Simulation summary

* Ga₃InO₆ (Cm, #8), under an applied pressure of 12 GPa: GGA-PBEsol atomic volume 10 Å³/atom